Simulation summary

Calculations on Sr3Ge2B6O16 (P-1, #2) with HSE yield a computed minimum direct band gap of 6.74 eV.
Calculations on SrZn2As2 (P-3m1, #164) with HSE yield a computed minimum direct band gap of 1.19 eV.
With HSE, we obtain for LiH5C3O4 (P21/c, #14) a computed minimum direct band gap of 6.73 eV.
Calculations on CuCdAuSiSe2S2 (P21, #4) with HSE yield a computed minimum direct band gap of 2.41 eV.
Calculations on HfW2O8 (P213, #198) with HSE yield a computed minimum direct band gap of 5.54 eV.
With HSE, we obtain for CaGeN2 (I-42d) a computed minimum direct band gap of 4.04 eV and a computed energy gap including spin-orbit interaction of 4.04 eV.
With HSE, we obtain for Sn3GeO8 (Immm) a computed minimum direct band gap of 2.97 eV, a D_calc of 6.80 g/cm^3 and an energy above the lowest-energy combination of other phases of 35 meV per atom.
Calculations on ZnTiTa2O8 (P2, #3) with HSE yield a computed minimum direct band gap of 4.56 eV.